First-principles data

Calculations on F migration by the interstitial mechanism in 4H-SiC (space group P63mc) (path: the lowest for long-range travel within one plane, charge -1) with DFT (r2SCAN) (remark: a rival form or path lies close; not checked against measurements) yield a migration barrier at a hydrostatic volumetric strain of -1.5% of 2.466 eV, a migration barrier at a hydrostatic volumetric strain of +1.5% of 2.256 eV, an activation energy for migration under -2% biaxial strain in the (001) plane of 2.155 eV, an activation energy for migration under +2% biaxial strain in the (001) plane of 2.518 eV, a lowest migration barrier over all orientations with uniaxial stress along [100] giving -1% strain of 2.311 eV and a lowest migration barrier over all orientations with uniaxial stress along [100] giving +1% strain of 2.388 eV. With DFT (r2SCAN), we obtain for interstitial Cr diffusion in monoclinic HfO₂ (path: the lowest for long-range travel along one line, charge +3) (remark: a rival form or path lies close; the supercell may bias an open shell's anisotropy; not checked against measurements) a migration barrier at a hydrostatic volumetric strain of -1.5% of 2.750 eV, a migration barrier at a hydrostatic volumetric strain of +1.5% of 2.444 eV, an activation energy for migration under -2% biaxial strain in the (001) plane of 2.940 eV, an activation energy for migration under +2% biaxial strain in the (001) plane of 2.222 eV, a migration energy at -1% strain under uniaxial stress along [100] of 2.639 eV and a migration energy at +1% strain under uniaxial stress along [100] of 2.551 eV. Calculations on diffusion of the Ru_Co-V_Co complex in CaF2-type CoSi₂ (path: the lowest for long-range travel) with DFT (PBEsol) (remark: a rival form or path lies close; not checked against measurements) yield a migration barrier at a hydrostatic volumetric strain of -1.5% of 2.392 eV, a migration barrier at a hydrostatic volumetric strain of +1.5% of 2.205 eV, a minimum hopping barrier among orientations at ε_biaxial = -2% in the (001) plane of 2.231 eV, a minimum hopping barrier among orientations at ε_biaxial = +2% in the (001) plane of 1.996 eV, a lowest migration barrier over all orientations with uniaxial stress along [100] giving -1% strain of 2.234 eV and a lowest migration barrier over all orientations with uniaxial stress along [100] giving +1% strain of 2.219 eV.